Computed values

compound, case, functional, remark, result
the reaction SiHCl3* → SiHCl2* + Cl* on Si-terminated TaSi2(10-12) precovered with 3.9 N(CH3)2 per nm², 1.53 nm² cell, optB88-vdW//rev-vdW-DF2, "the same calculation in rev-vdW-DF2 missed its lab check on clean surfaces' barriers; the barrier may be too low, as DFT didn't follow the whole path", activation barrier from the adsorbed reactant 1.12 eV; energy of the transition state relative to the gas-phase reactant 0.64 eV
reaction CCHCHCHC* → CHCHCHC* + C* on Ru/Si-terminated CsCl-type RuSi(110) precovered with 14.4 Si per nm², supercell area of 0.97 nm², rev-vdW-DF2, "this method missed its lab check on clean surfaces' barriers; the surface itself rearranges; the barrier may be too high, as the path starts above the reactants' lowest state; the layer rearranges into a higher form than its reference, and a lower one may exist", activation barrier from the adsorbed reactant 1.72 eV; reverse activation barrier from the separately adsorbed products 0.95 eV
reaction Al(EtCp)(CH3)2* → Al(EtCp)(CH3)* + CH3* on Al-terminated Ni2Al3(10-11), -, RPBE//rev-vdW-DF2, "an adsorbate's ring lies on the surface, and has nearly left its metal; the saddle has no imaginary mode on a rigid slab; the saddle is mainly another motion than the bond's breaking; further bonds break past the saddle", activation barrier from the adsorbed reactant 0.18 eV
reaction SiH3N(CH3)2* → N(CH3)2* + SiH3* on Ni-terminated δ-Ni2Si(100) (axes b < a < c) precovered with 2.9 PF3 per nm², supercell area of 1.05 nm², RPBE//rev-vdW-DF2, "the layer rearranges into a higher form than its reference, and a lower one may exist; an adsorbed state may be short-lived; it may split as it lands", activation barrier from the adsorbed reactant 0.94 eV
H elimination from adsorbed CH2 to adsorbed CH on Si-terminated IrSi(011) (lattice axes b < a < c) carrying 7.6 preadsorbed Si/nm², supercell area of 1.57 nm², optB88-vdW//rev-vdW-DF2, the same calculation in rev-vdW-DF2 missed its lab check on clean surfaces' barriers, "activation barrier from the adsorbed reactant 1.35 eV; reverse activation barrier from the separately adsorbed products 1.78 eV; energy of the transition state less that on the clean surface, both relative to the gas -0.99 eV"
"loss of one H atom from adsorbed CH2OH to the Si/Ti-terminated Ti5Si3(0001) surface, leaving HCHO* and H*", -, RPBE//rev-vdW-DF2, the program warned about an electronic state, activation barrier from the adsorbed reactant 0.61 eV
the reaction SiCl4* → SiCl3* + Cl* on Si-terminated tetragonal WSi2(112) precovered with 4.8 Cl per nm², 1.24 nm² cell, rev-vdW-DF2, "this method missed its lab check on clean surfaces' barriers; the barrier may be too high, as the path starts above the reactants' lowest state; the surface itself rearranges; the layer rearranges into a higher form than its reference, and a lower one may exist", activation barrier from the adsorbed reactant 1.67 eV; energy of the transition state relative to the gas-phase reactant 1.42 eV
splitting of surface-bound SiHCl3 into surface-bound SiCl3 and H on the Co/Si-terminated (100) face of CoSi already carrying 13.7 adsorbed silicon atoms per square nanometer, supercell area of 1.17 nm², r2SCAN+rVV10//rev-vdW-DF2, the same calculation in rev-vdW-DF2 missed its lab check on clean surfaces' barriers; the slab's lower magnetic state isn't used, activation barrier from the adsorbed reactant 0.77 eV; energy of the transition state relative to the gas-phase reactant 0.33 eV
the reaction CF3CCHC(CF3)O* → CF3CCHC(CF2)O* + F* on Al/Cu-terminated θ-CuAl2(101), -, RPBE//rev-vdW-DF2, -, activation barrier from the adsorbed reactant 0.28 eV
reaction SiN(C(CH3)(NCH3))(CH3)* → Me-amd* + Si* on Ni/Si-terminated NiSi(010) (axes b < a < c), "Me-amd: N,N'-dimethylacetamidinate", optB88-vdW//rev-vdW-DF2, the same calculation in rev-vdW-DF2 missed its lab check, activation barrier from the adsorbed reactant 0.48 eV
dissociation of adsorbed CH3NCH into adsorbed CH3NC and H on Ni(111), -, optB88-vdW//rev-vdW-DF2, the same calculation in rev-vdW-DF2 missed its lab check, activation barrier from the adsorbed reactant 0.78 eV
dissociation of adsorbed (CH3)3CNH2 into adsorbed (CH3)3CNH and H on N(CH3)2-precovered Mo(110) (3.6 N(CH3)2 per nm²), supercell area of 1.12 nm², rev-vdW-DF2, "this method missed its lab check on clean surfaces' barriers; the layer rearranges into a higher form than its reference, and a lower one may exist", "activation barrier from the adsorbed reactant 0.79 eV; energy of the transition state relative to the gas-phase reactant 0.60 eV; energy of the transition state less that on the clean surface, both relative to the gas 1.27 eV"
CH3CNCH3* dissociating to CH3NCCH2* + H* on Al/Cu-terminated η2-CuAl(001) (b < c < a), -, optB88-vdW//rev-vdW-DF2, the same calculation in rev-vdW-DF2 missed its lab check, activation barrier from the adsorbed reactant 1.08 eV
AlI3* dissociation to AlI2* and I* on the Al/Ir-terminated IrAl(110) surface at a preadsorbed PF3 coverage of 2.9 nm⁻², supercell area of 1.02 nm², RPBE//rev-vdW-DF2, "an adsorbed state may be short-lived; the saddle has no imaginary mode on a rigid slab; the layer rearranges into a higher form than its reference, and a lower one may exist", activation barrier from the adsorbed reactant 0.17 eV
reaction Ru(CH2CHCHCH2)(PhEt)* → Ru(PhEt)* + CH2CHCHCH2* on Ru(0001) precovered with 10.1 H per nm², "1.59 nm² cell, PhEt: ethylbenzene", r2SCAN+rVV10//rev-vdW-DF2, "the same calculation in rev-vdW-DF2 missed its lab check on clean surfaces' barriers; an adsorbate's ring lies on the surface, and has nearly left its metal; the barrier may be far too high, as the path may not begin at the reactant's lowest pose; the search may have missed a lower arrangement of the layer; the saddle is mainly another motion than the bond's breaking", activation barrier from the adsorbed reactant 1.84 eV
reaction Ir(hfac)(CO)2* → Ir(CF3C(O)CC(CF3)O)(CO)2* + H* on Ir(211) precovered with 1.1 hfac per nm², "1.82 nm² cell, hfac: hexafluoroacetylacetonate", r2SCAN+rVV10//rev-vdW-DF2, the same calculation in rev-vdW-DF2 missed its lab check on clean surfaces' barriers, "activation barrier from the adsorbed reactant 1.52 eV; energy of the transition state relative to the gas-phase reactant -3.22 eV; energy of the transition state less that on the clean surface, both relative to the gas 0.23 eV"
reaction Ti(CH3)2Cp2* → Ti(CH3)Cp2* + CH3* on Si/Ti-terminated C54-TiSi2(131) (axes a < b < c), -, r2SCAN+rVV10//rev-vdW-DF2, "the same calculation in rev-vdW-DF2 missed its lab check; the barrier may be too low, as DFT didn't follow the whole path", activation barrier from the adsorbed reactant 0.33 eV; energy of the transition state relative to the gas-phase reactant -1.67 eV
reaction Al(C2H5)3* → Al(C2H5)2* + C2H5* on Al/Ni-terminated NiAl(110) precovered with 2.1 PF3 per nm², supercell area of 0.94 nm², RPBE//rev-vdW-DF2, "the reactant is unbound in this method, so this means little", activation barrier from the adsorbed reactant 0.08 eV
CH4(ads) → CH3(ads) + H(ads) on Rh(211) with a preadsorbed CH3 density of 7.5 nm⁻², supercell area of 1.07 nm², rev-vdW-DF2, this method missed its lab check on clean surfaces' barriers, "activation barrier from the adsorbed reactant 1.33 eV; reverse activation barrier from the separately adsorbed products 0.41 eV; energy of the transition state relative to the gas-phase reactant 1.20 eV; energy of the transition state less that on the clean surface, both relative to the gas 0.98 eV"
the reaction SiICH3* → CH3* + SiI* on Si-terminated HfSi(210) (axes b < c < a), -, optB88-vdW//rev-vdW-DF2, the same calculation in rev-vdW-DF2 missed its lab check, activation barrier from the adsorbed reactant 1.39 eV
elementary step CH3CH* → CH3* + CH* on the Al-terminated D0₂₃-ZrAl3(110) slab, -, RPBE//rev-vdW-DF2, -, activation barrier from the adsorbed reactant 1.93 eV
the reaction ZrCp2Cl2* → ZrCpCl2* + (Cp)* on Si-terminated ZrSi2(021) (axes c < a < b), -, r2SCAN+rVV10//rev-vdW-DF2, "the same calculation in rev-vdW-DF2 missed its lab check; the barrier may be far too high, as the path may not begin at the reactant's lowest pose; the saddle is mainly another motion than the bond's breaking", activation barrier from the adsorbed reactant 0.97 eV; energy of the transition state relative to the gas-phase reactant -0.12 eV
the reaction Ru(chd)(CO)2* → Ru(CO)2* + chd* on Al/Ru-terminated RuAl(110), "chd: 1,3-cyclohexadiene", r2SCAN+rVV10//rev-vdW-DF2, the same calculation in rev-vdW-DF2 missed its lab check; DFT didn't follow the whole path; the slab's lower magnetic state isn't used, activation barrier from the adsorbed reactant 1.14 eV
"dissociation of adsorbed SiH4 into adsorbed SiH3 and H on the Br-covered, Si-terminated NbSi2(10-12) surface (6.5 Br nm⁻²)", supercell area of 1.53 nm², r2SCAN+rVV10//rev-vdW-DF2, the same calculation in rev-vdW-DF2 missed its lab check on clean surfaces' barriers; the surface itself rearranges, activation barrier from the adsorbed reactant 0.69 eV; reverse activation barrier from the separately adsorbed products 0.96 eV; energy of the transition state relative to the gas-phase reactant 0.48 eV
the reaction Ni(tmeda)Cl* → Ni(tmeda)* + Cl* on Si-terminated NiSi2(111), tmeda: tetramethylethylenediamine, r2SCAN+rVV10//rev-vdW-DF2, the same calculation in rev-vdW-DF2 missed its lab check, activation barrier from the adsorbed reactant 0.28 eV
the reaction SiBr2N(CH3)2* → N(CH3)2* + SiBr2* on Si-terminated Mo5Si3(110), -, RPBE//rev-vdW-DF2, -, activation barrier from the adsorbed reactant 0.33 eV
the reaction Si2Cl6* → SiCl2SiCl3* + Cl* on Si-terminated Mo3Si(110) precovered with 8.9 Si per nm², 1.35 nm² cell, r2SCAN+rVV10//rev-vdW-DF2, the same calculation in rev-vdW-DF2 missed its lab check on clean surfaces' barriers; the saddle is mainly another motion than the bond's breaking, activation barrier from the adsorbed reactant 0.60 eV; energy of the transition state relative to the gas-phase reactant -0.02 eV
reaction SiH3N(CH3)2* → N(CH3)2* + SiH3* on Si-terminated MnP-type RhSi(011) (axes b < a < c) precovered with 3.8 CH2CHCH2 per nm², supercell area of 1.58 nm², RPBE//rev-vdW-DF2, "the layer rearranges into a higher form than its reference, and a lower one may exist; an adsorbed state may be short-lived; it may split as it lands; the layer has a lower arrangement that the search missed; only an estimate, as no saddle converged; the reactant is unbound in this method, so this means little", activation barrier from the adsorbed reactant 0.41 eV
the reaction Si2Cl6* → 2 SiCl3* on Si-terminated PtSi(011) (axes b < a < c) precovered with 17.7 Pt per nm², 1.58 nm² cell, rev-vdW-DF2, "this method missed its lab check on clean surfaces' barriers; a lower path, on which other bonds change too, may exist; only an estimate, as no saddle converged", activation barrier from the adsorbed reactant 0.56 eV; energy of the transition state relative to the gas-phase reactant -0.21 eV
reaction Me-amd* → CH3CNCH3* + CH3N* on Sc/Si-terminated ScSi(010) (axes c < a < b), "Me-amd: N,N'-dimethylacetamidinate", rev-vdW-DF2, "this method missed its lab check; the surface itself rearranges; the barrier may be too low, as DFT didn't follow the whole path", activation barrier from the adsorbed reactant 1.65 eV
reaction Si(CH3)3(OCH(CH2N(CH3)2)(CH3))* → Si(CH3)2(OCH(CH2N(CH3)2)(CH3))* + CH3* on Cu(111), -, RPBE//rev-vdW-DF2, "the reactant is unbound in this method, so this means little", activation barrier from the adsorbed reactant 2.61 eV
"loss of one F atom from adsorbed SiFI3 to the Co/Si-terminated CoSi2(110) surface, leaving SiI3* and F*", -, RPBE//rev-vdW-DF2, "the path may rise further; only an estimate, as no saddle converged; further bonds break past the saddle; the reactant is unbound in this method, so this means little; the top lies below the separated reactants or products", activation barrier from the adsorbed reactant -0.02 eV